Simulation summary

Compound, System, Theory, Remark, Result
"MoOCl4 adsorbed on fluorinated monoclinic HfO2(-111), with 18.3 F per nm²", "coverage 0.76 per nm², intact", r2SCAN+rVV10, "the surface is metastable, as it has a lower form", d_min(Mo_ads-F_surf) 2.46 angstrom; largest change in Mo–Cl bond distance upon adsorption 0.050 angstrom; largest change in Mo–O bond distance upon adsorption -0.003 angstrom
MoCl5 at the β-Si3N4(0001) surface with F and NH densities of 6.0 and 6.0 per nm², "coverage 0.67 per nm², intact", r2SCAN+rVV10, -, d_min(Mo_ads-F_surf) 2.56 angstrom; shortest H···Cl hydrogen-bond distance (surface N-H donor) 2.51 angstrom; largest change in Mo–Cl bond distance upon adsorption 0.081 angstrom